First-principles data

DFT (r2SCAN) predicts that the (010) surface of eta-AuSn₄ (space group No. 68) (5.9 Å thick) has an E_vac − E_F of 3.8 eV.
AM05 predicts that the (110) surface of TiNb₂Mn₃ (space group No. 123) (6.4 Å thick) has an E_vac − E_F of 4.2 eV.